DFT results

Within optB88-vdW//rev-vdW-DF2, loss of the cyclo-C(CHCH3)CHCHCHCHCH ligand from Ru(cyclo-C(CHCH3)CHCHCHCHCH)(CH2CHCHCH2)* to the Ru(0001) surface, leaving Ru(CH2CHCHCH2)* (remark: this method puts whole depositions too far uphill) is found to have a reaction energy at infinite separation of the adsorbed species of -0.39 eV. Within rev-vdW-DF2, the reaction Si2H6* → 2 SiH3* on Mo(110) precovered with 10.7 F per nm² (1.12 nm² cell) (remark: not checked against measurements; the layer rearranges into a higher form than its reference, and a lower one may exist; an adsorbed state may be short-lived; it may split as it lands; the layer has a lower arrangement that the search missed) is found to have a reaction energy at infinite separation of the adsorbed species of -3.04 eV. Within HSE06-D3(BJ)//r2SCAN+rVV10, the etch step (*Ge)SiF3 → *GeF + SiF2(g) (SiF2 leaving; once the site has reacted with 2 F2; Ge in place of two of the site's Si neighbours) on Si(100)(2×1)-F, one F atop each dimer atom (cell area 1.18 nm²) (remark: r2SCAN+rVV10 missed its lab check on desorption; other bonds change too) is found to have a reaction energy with the separated products as the final state of 3.39 eV. The reaction O-H* + PH3 → O-PH2* + H2 on OH-terminated amorphous SiO2 (4.1 OH nm⁻²) (supercell area of 1.45 nm²) was studied in rev-vdW-DF2//r2SCAN+rVV10 (remark: not checked against measurements; one patch of a glass that a learned potential made; the slab has a lower form), where its energy change of reaction from isolated reactants to adsorbed products equals 0.00 eV, its reaction energy between isolated reactants and isolated products equals 0.05 eV and its desorption energy of the gaseous by-product equals 0.06 eV. Within r2SCAN+rVV10, the reaction SiH2Cl2(g) → SiH2Cl* + Cl* (dissociative adsorption; SiH2Cl goes to the N atom and Cl to the Ga atom) at two bonded surface atoms (bare Ga and bare N) on clean GaN(10-10) surface (surface supercell of 1.32 nm²) (remark: not checked against measurements) is found to have a reaction energy relative to the separated reactants of -2.99 eV. The reaction O-MoF5* + H2O → O-MoF4(OH)* + HF (co-reactant's ligand exchange; following O-H* + MoF6 → O-MoF5* + HF; the grafted Mo is bonded to one O of the surface) on α-Al2O3(0001), hydroxylated, 15.3 bridging OH groups/nm² (surface supercell of 1.37 nm²) was studied in ωB97M-V//r2SCAN+rVV10 (remark: not checked against measurements; other bonds change too), where its energy of the separated products relative to the separated reactants equals -0.55 eV and its desorption energy of the gaseous product equals -0.05 eV. the Rh(111) surface reaction step Al(CH3)3(s) + RhCl(PF3)2(s) → Al(CH3)3Cl(s) + Rh(PF3)2(s), with (s) denoting an adsorbed surface species was studied in r2SCAN+rVV10//rev-vdW-DF2 (remark: this method puts whole depositions too far uphill; a pose with a barely broken bond is lower; the slab's lower magnetic state isn't used), where its reaction energy at infinite separation of the adsorbed species equals 1.58 eV. The reaction Zr-O + H2O → Zr-OH + H-O of one molecule with one Zr-O bond in Zr2Al2O7 in the amorphous state (one 1.97 Å bond screened for low product energy, nearest neighbours 6 O for the attacked Zr and 3 Zr for the leaving O, whose remaining bonds lie 104° and 146° from this one) was studied in r2SCAN on r2SCAN+rVV10 geometries (remark: the same calculation in r2SCAN+rVV10 missed its lab check on reaction energies; a learned potential made the glass; other bonds change too; the search is unsure in glasses with a metal; the molecule splits at another bond first; the attacked bond doesn't fully break), where its E(product) − E(empty glass) − E(free molecule) equals -0.70 eV. H transfer from adsorbed cyclo[CH2CH2CH2CH2CH2CH2CHCH] to the Si-terminated PtSi(011) surface (indexed with b < a < c) to form adsorbed cyclo[CH2CH2CH2CHCH2CH2CHCH] was studied in optB88-vdW//rev-vdW-DF2 (remark: not checked against measurements), where its reaction energy at infinite separation of the adsorbed species equals -0.17 eV. the reaction TaI* → Ta* + I* on Si-terminated TaSi2(10-12) was studied in RPBE//rev-vdW-DF2 (remark: this method puts whole depositions too far uphill; the surface itself rearranges), where its reaction energy at infinite separation of the adsorbed species equals 1.36 eV. the reaction Ni(dmap)* + H* → Ni* + Hdmap* on Ni/Si-terminated NiSi(111) (Hdmap: 1-dimethylamino-2-propanol, dmap: 1-dimethylamino-2-propoxide) was studied in r2SCAN+rVV10//rev-vdW-DF2 (remark: this method puts whole depositions too far uphill), where its reaction energy at infinite separation of the adsorbed species equals 1.99 eV. The reaction Mo(PhEt)2 → Mo(PhEt)* + PhEt* (Mo(PhEt)2 = bis(ethylbenzene)molybdenum) at a full inhibitor layer of bis(dimethylamino)dimethylsilane (bound by SiMe2(NMe2)2 → SiC4H12N* + C2H6N*; 1.1 per nm²), less one molecule per cell, on bare TiN(100) slab (supercell area of 1.78 nm²) was studied in rev-vdW-DF2//r2SCAN+rVV10 (remark: not checked against measurements; a structure isn't fully relaxed), where its energy change of reaction from isolated reactants to adsorbed products equals -1.89 eV. Within RPBE//rev-vdW-DF2, the reaction MoN(PF3)* → Mo(PF3)* + N* on Mo/N-terminated β-Mo2N(001) (remark: this method puts whole depositions too far uphill) is found to have a reaction energy at infinite separation of the adsorbed species of 0.19 eV. The reaction Si-N + NH3 → Si-NH2 + H-N of one molecule with one Si-N bond in amorphous hydrogenated silicon carbonitride (a-SiCN:H) containing 39 at.% hydrogen (Si36N22C28H54 model) (one typical scissile bond (1.72 Å), attack at Si bearing 3 N and 1 C, leaving-group N attached to 1 H and 2 Si at 118° and 128° to the scissile bond) was studied in PBE0-D3(BJ) on r2SCAN+rVV10 geometries (remark: the same calculation in r2SCAN+rVV10 missed its lab check on reaction energies; the glass is a bond-switching model; other bonds change too), where its E(product) − E(empty glass) − E(free molecule) equals 0.75 eV. NH3_ad + I_ad → NH2_ad + HI_ad on TiSi(210) (Si-terminated, b < c < a) was studied in RPBE//rev-vdW-DF2 (remark: not checked against measurements), where its reaction energy at infinite separation of the adsorbed species equals 1.37 eV. Within rev-vdW-DF2, cleavage of hydrogen from surface-bound CH3NH, with CH2NH and H both staying adsorbed, on C54-TiSi2(111) terminated by silicon (remark: not checked against measurements) is found to have a reaction energy at infinite separation of the adsorbed species of 0.29 eV.